First-principles data

At the DFT-r2SCAN level, a neutral vacancy on the potassium sublattice in tetragonal KNi2Se2 (I4/mmm, No. 139) (25-atom cell, μ_i = μ_i(pure element)) shows a defect formation energy of 1.89 eV.

According to DFT-PBEsol, a neutral Ga-on-P antisite (site 2 of 4) in In5Ga2P7 (Cm) (28-atom cell, from the pure elements) has a defect formation energy of 2.02 eV.

At the MACE-MPA-0 (machine-learned potential) level, a neutral Pt vacancy in Ti2PtNiSi2 (Pmn21) (24-atom cell, from the pure elements) shows a defect formation energy of 2.65 eV.

At the DFT-PBE level, a neutral O interstitial in Ta3Sb (Pm-3n) (32-atom cell, Sb-rich) shows a defect formation energy of -1.91 eV.

According to DFT-PBE, neutral interstitial hydrogen in orthorhombic LaAlO3 (Imma, No. 74) (40-atom cell, μ_i = μ_i(pure element)) has a defect formation energy of 3.49 eV.

At the PBE+D3(BJ) level, a neutral vacancy on the germanium sublattice (site 1 of 3) in monoclinic SnGe3Si2N8 (Pm, No. 6) (28-atom cell, μ_i = μ_i(pure element)) (remark: doubtful: it includes the strain energy of another functional's geometry) shows a defect formation energy of 8.81 eV.

At the SevenNet-0 (machine-learned potential) level, a neutral indium antisite on the gallium site (site 2 of 2) in rhombohedral InGa2AlO6 (R3, No. 146) (40-atom cell, μ_i = μ_i(pure element)) shows a defect formation energy of 1.22 eV.

According to PET-OMat-S+D3(BJ) (machine-learned potential), a neutral S vacancy (site 1 of 5) in W2MoS5Te (Cm) (27-atom cell, from the pure elements) has a defect formation energy of 3.34 eV.

At the PET-OMat-S (machine-learned potential) level, neutral interstitial carbon in rhombohedral Zr3NbC4 (R-3m, No. 166) (32-atom cell, μ_i = μ_i(pure element)) shows a defect formation energy of 3.73 eV.

At the SevenNet-0 (machine-learned potential) level, a neutral vacancy on the silicon sublattice (site 8 of 9) in monoclinic GeSi9 (Cm, No. 8) (30-atom simulation cell, Ge-rich chemical potentials) shows a defect formation energy of 2.24 eV.

According to DFT-PBE, neutral interstitial arsenic in lautite (CuAsS) (24-atom cell, μ_i = μ_i(pure element)) has a defect formation energy of 2.03 eV.

At the DFT-PBE level, a neutral silver antisite on the cadmium site in cubic LiAg2Cd (Fm-3m, No. 225) (32-atom cell, μ_i = μ_i(pure element)) (remark: doubtful) shows a defect formation energy of 0.29 eV.

At the DFT-PBEsol level, a neutral vacancy on the nitrogen sublattice (site 3 of 4) in tetragonal Ti8N5 (P-4m2, No. 115) (26-atom simulation cell, Ti-rich chemical potentials) shows a defect formation energy of 0.27 eV.

According to DFT-PBEsol, a neutral vacancy on the potassium sublattice (site 2 of 2) in orthorhombic K4NaCl5 (Immm, No. 71) (30-atom cell, μ_i = μ_i(pure element)) has a defect formation energy of 5.25 eV.

At the DFT-PBE level, a neutral vacancy on the nitrogen sublattice (site 4 of 8) in monoclinic Sn3GeSi2N8 (Pm, No. 6) (28-atom cell, μ_i = μ_i(pure element)) (remark: doubtful) shows a defect formation energy of 1.35 eV.

According to DFT-r2SCAN, a neutral bismuth antisite on the indium site in trigonal InGa2SbBi2 (P3m1, No. 156) (24-atom cell, μ_i = μ_i(pure element)) has a defect formation energy of 1.35 eV.

At the r²SCAN+rVV10 level, a neutral vacancy on the nitrogen sublattice (site 2 of 3) in rhombohedral Sc4InN5 (R-3m, No. 166) (30-atom cell, μ_i = μ_i(pure element)) (remark: doubtful: it includes the strain energy of another functional's geometry) shows a defect formation energy of 2.71 eV.

At the SevenNet-l3i5 (machine-learned potential) level, a neutral vacancy on the selenium sublattice in monoclinic KFeSe2 (C2, No. 5) (32-atom cell, μ_i = μ_i(pure element)) shows a defect formation energy of 1.67 eV.

According to DFT-PBEsol, a neutral vacancy on the cobalt sublattice in orthorhombic FeCo2Pt (Pmmm, No. 47) (32-atom cell, μ_i = μ_i(pure element)) has a defect formation energy of 1.66 eV.

At the PET-OMat-S (machine-learned potential) level, a neutral Ga-on-Al antisite (site 1 of 3) in GaAlNAs (P3m1) (36-atom cell, from the pure elements) shows a defect formation energy of 0.84 eV.

According to DFT-r2SCAN, a neutral vacancy on the cadmium sublattice in spinel CdIn2O4 (Fd-3m, No. 227) (28-atom cell, μ_i = μ_i(pure element)) has a defect formation energy of 6.16 eV.

According to PET-OMat-S (machine-learned potential), a neutral manganese antisite on the cadmium site in monoclinic CdMnSe2 (C2/m, No. 12) (32-atom cell, μ_i = μ_i(pure element)) (remark: doubtful) has a defect formation energy of 0.33 eV.

According to PBE+D3(BJ), a neutral vacancy on the gallium sublattice (site 2 of 3) in rhombohedral Ga3Al5P4Sb4 (R3m, No. 160) (48-atom cell, μ_i = μ_i(pure element)) (remark: doubtful: it includes the strain energy of another functional's geometry) has a defect formation energy of 1.93 eV.

According to DFT-r2SCAN, a neutral vacancy on the sulfur sublattice in monoclinic Mg2SSe (C2/m, No. 12) (biaxial ε_∥ = -2.4% in (11-20) ({110} in cubic indices), 72 atoms/cell, μ_i from the pure elements) (remark: doubtful: it includes the strain energy of another functional's geometry) has a defect formation energy of 4.68 eV.